LDA run on NaBC [P63/mmc], Sr_Na defect, with 12.5% strontium (remark: doubtful) finished: total magnetic moment per cell = 0.333 μ_B, maximum local spin moment = 0.022 μ_B
PET-OMAD-S (machine-learned potential) run on ordered Ga0.6Al0.4P0.6Sb0.4 [R3m] finished: elastic modulus C44 = 31.47 GPa, Poisson's ratio from the Hill-averaged bulk and shear moduli = 0.283, empirical Vickers hardness estimate = 4.998 GPa
r2SCAN run on ZrReS4, neutral Re vacancy in a sheet, 36-atom cell, from the pure elements finished: energy of formation = 3.5 eV
PBEsol run on HfTaMn2 [P4/mmm], (110) surface, 6.5 Å film (remark: doubtful) finished: density of states within about 0.2 eV of the Fermi energy = 1.141 states/eV per atom, maximum local spin moment = 1.812 μ_B